First-principles data

At the DFT-r2SCAN level, monoclinic Mo6W3Nb (100) [P21/m] (slab thickness = 14.9 Å) shows an average nearest-neighbor distance ⟨dNN⟩ of 2.660 Å, a slab thickness between the outermost nuclei of 13.94 Å and a minimum distance between any two atoms of 2.536 Å.
According to DFT-r2SCAN, tetragonal NbBa2O4 (001) [I4/mmm] (slab thickness = 19.8 Å) has an average nearest-neighbor distance ⟨dNN⟩ of 2.232 Å, a slab thickness between the outermost nuclei of 17.33 Å and a minimum distance between any two atoms of 1.959 Å.
According to DFT-r2SCAN, orthorhombic MoNb3CN2 (100) [Immm] (slab thickness = 8.7 Å) has an average nearest-neighbor distance ⟨dNN⟩ of 2.120 Å, a slab thickness between the outermost nuclei of 7.022 Å and a minimum distance between any two atoms of 2.030 Å.
At the DFT-r2SCAN level, the (11-20) surface of YGa3Al2 [P-3m1] (6.8 Å film) shows an average nearest-neighbor distance ⟨dNN⟩ of 2.711 Å, a slab thickness between the outermost nuclei of 4.605 Å and a minimum distance between any two atoms of 2.607 Å.
According to DFT-PBEsol, tetragonal BiCuBaAs (100) [P4/nmm] (slab thickness = 6.5 Å) has an average nearest-neighbor distance ⟨dNN⟩ of 2.779 Å, a slab thickness between the outermost nuclei of 4.878 Å and a minimum distance between any two atoms of 2.398 Å.
At the DFT-r2SCAN level, tetragonal MoNb4 (110) [I4/m] (slab thickness = 5.1 Å) shows an average nearest-neighbor distance ⟨dNN⟩ of 2.707 Å, a slab thickness between the outermost nuclei of 3.604 Å and a minimum distance between any two atoms of 2.683 Å.
At the DFT-r2SCAN level, the (101) surface of Nb2Co2In [P4/mbm] (7.0 Å film) shows an average nearest-neighbor distance ⟨dNN⟩ of 2.444 Å, a slab thickness between the outermost nuclei of 6.001 Å and a minimum distance between any two atoms of 2.311 Å.
At the DFT-HSE06 level, orthorhombic IrCs2OCl5 (001) [Cmcm] (slab thickness = 8.6 Å) shows an average nearest-neighbor distance ⟨dNN⟩ of 2.482 Å, a slab thickness between the outermost nuclei of 7.582 Å and a minimum distance between any two atoms of 1.761 Å.
At the DFT-r2SCAN level, tetragonal AuRhMg2 (110) [P4/mmm] (slab thickness = 9.1 Å) shows an average nearest-neighbor distance ⟨dNN⟩ of 2.684 Å, a slab thickness between the outermost nuclei of 6.931 Å and a minimum distance between any two atoms of 2.599 Å.
According to DFT-r2SCAN, triclinic VCsSSe2 (100) [P-1] (slab thickness = 10.9 Å) has an average nearest-neighbor distance ⟨dNN⟩ of 2.519 Å, a slab thickness between the outermost nuclei of 9.654 Å and a minimum distance between any two atoms of 2.171 Å.
At the DFT-r2SCAN level, rhombohedral Al7Ta6 (10-11) [R-3m] (slab thickness = 8.7 Å) shows an average nearest-neighbor distance ⟨dNN⟩ of 2.646 Å, a slab thickness between the outermost nuclei of 8.357 Å and a minimum distance between any two atoms of 2.465 Å.
According to DFT-PBEsol, tetragonal In4IrSc5 (110) [P4/mmm] (slab thickness = 4.5 Å) has an average nearest-neighbor distance ⟨dNN⟩ of 2.934 Å, a slab thickness between the outermost nuclei of 2.363 Å and a minimum distance between any two atoms of 2.610 Å.
At the DFT-r2SCAN level, triclinic Pd13Rh2 (010) [P-1] (slab thickness = 11.6 Å) shows an average nearest-neighbor distance ⟨dNN⟩ of 2.701 Å, a slab thickness between the outermost nuclei of 10.42 Å and a minimum distance between any two atoms of 2.665 Å.
At the DFT-r2SCAN level, tetragonal Ga2AuSc3 (110) [P4/mmm] (slab thickness = 7.2 Å) shows an average nearest-neighbor distance ⟨dNN⟩ of 2.856 Å, a slab thickness between the outermost nuclei of 5.148 Å and a minimum distance between any two atoms of 2.756 Å.
According to DFT-r2SCAN, tetragonal Cu9Ag (110) [P4/mmm] (slab thickness = 5.5 Å) has an average nearest-neighbor distance ⟨dNN⟩ of 2.486 Å, a slab thickness between the outermost nuclei of 4.151 Å and a minimum distance between any two atoms of 2.440 Å.
At the DFT-r2SCAN level, tetragonal InCu4Au4 (100) [I4/m] (slab thickness = 4.0 Å) shows an average nearest-neighbor distance ⟨dNN⟩ of 2.499 Å, a slab thickness between the outermost nuclei of 3.064 Å and a minimum distance between any two atoms of 2.318 Å.
At the DFT-HSE06 level, rhombohedral VBaF6 (11-20) [R-3m] (slab thickness = 3.7 Å) shows an average nearest-neighbor distance ⟨dNN⟩ of 1.943 Å, a slab thickness between the outermost nuclei of 2.546 Å and a minimum distance between any two atoms of 1.826 Å.
According to DFT-r2SCAN, the (10-10) surface of BaLaTe2 [R-3m] (6.7 Å film) has an average nearest-neighbor distance ⟨dNN⟩ of 3.230 Å, a slab thickness between the outermost nuclei of 6.657 Å and a minimum distance between any two atoms of 3.126 Å.
According to DFT-PBEsol, tetragonal CuScOS (101) [P4/nmm] (slab thickness = 13.2 Å) has an average nearest-neighbor distance ⟨dNN⟩ of 2.108 Å, a slab thickness between the outermost nuclei of 13.57 Å and a minimum distance between any two atoms of 1.978 Å.
According to DFT-HSE06, tetragonal ordered ZnSe0.5Te0.5 (110) [I-42d] (slab thickness = 18.6 Å) has an average nearest-neighbor distance ⟨dNN⟩ of 2.499 Å, a slab thickness between the outermost nuclei of 17.22 Å and a minimum distance between any two atoms of 2.391 Å.
At the DFT-r2SCAN level, monoclinic Zn5Au (010) [P21/m] (slab thickness = 16.0 Å) shows an average nearest-neighbor distance ⟨dNN⟩ of 2.604 Å, a slab thickness between the outermost nuclei of 14.68 Å and a minimum distance between any two atoms of 2.545 Å.
According to DFT-PBEsol, a slab model of the (100) surface of Zn5Ir2La5 (around 12 Å in thickness, indices relative to the ordered structure's axes, outermost La exchanged for Nd) has an average nearest-neighbor distance ⟨dNN⟩ of 2.683 Å and a vertical distance between the top and bottom atoms of 10.54 Å.
According to DFT-HSE06, orthorhombic TlKSe3 (110) [Cmc21] (slab thickness = 18.0 Å) has an average nearest-neighbor distance ⟨dNN⟩ of 2.727 Å, a slab thickness between the outermost nuclei of 17.37 Å and a minimum distance between any two atoms of 2.350 Å.
At the DFT-r2SCAN level, cubic AlCuRh2 (110) [Fm-3m] (slab thickness = 8.3 Å) shows an average nearest-neighbor distance ⟨dNN⟩ of 2.522 Å, a slab thickness between the outermost nuclei of 6.464 Å and a minimum distance between any two atoms of 2.505 Å.
At the DFT-r2SCAN level, orthorhombic SnCu2S3 (110) [Cmc21] (slab thickness = 11.4 Å) shows an average nearest-neighbor distance ⟨dNN⟩ of 2.285 Å, a slab thickness between the outermost nuclei of 9.748 Å and a minimum distance between any two atoms of 2.200 Å.
According to DFT-r2SCAN, tetragonal AgBa5 (110) [P4/mmm] (slab thickness = 8.8 Å) has an average nearest-neighbor distance ⟨dNN⟩ of 3.915 Å, a slab thickness between the outermost nuclei of 6.513 Å and a minimum distance between any two atoms of 3.375 Å.
According to DFT-r2SCAN, rhombohedral MoTaZr2C4 (11-20) [R3m] (slab thickness = 4.8 Å) has an average nearest-neighbor distance ⟨dNN⟩ of 2.110 Å, a slab thickness between the outermost nuclei of 3.229 Å and a minimum distance between any two atoms of 1.973 Å.
At the DFT-PBEsol level, orthorhombic Co7Rh3 (110) [Amm2] (slab thickness = 7.8 Å) shows an average nearest-neighbor distance ⟨dNN⟩ of 2.403 Å, a slab thickness between the outermost nuclei of 7.262 Å and a minimum distance between any two atoms of 2.297 Å.
According to DFT-r2SCAN, 211 MAX phase AlHf2C (10-10) (slab thickness = 5.6 Å) has an average nearest-neighbor distance ⟨dNN⟩ of 2.348 Å, a slab thickness between the outermost nuclei of 5.423 Å and a minimum distance between any two atoms of 2.184 Å.
According to DFT-r2SCAN, trigonal SnCu2P2 (10-11) [P-3m1] (slab thickness = 8.8 Å) has an average nearest-neighbor distance ⟨dNN⟩ of 2.373 Å, a slab thickness between the outermost nuclei of 6.627 Å and a minimum distance between any two atoms of 2.262 Å.
At the DFT-r2SCAN level, the (010) surface of SrPtCuAl5 [Imm2] (14.6 Å film) shows an average nearest-neighbor distance ⟨dNN⟩ of 2.542 Å, a slab thickness between the outermost nuclei of 13.45 Å and a minimum distance between any two atoms of 2.327 Å.
At the DFT-PBEsol level, the (100) surface of BaCuCoF6 [C2] (8.4 Å film) shows an average nearest-neighbor distance ⟨dNN⟩ of 1.976 Å, a slab thickness between the outermost nuclei of 7.391 Å and a minimum distance between any two atoms of 1.848 Å.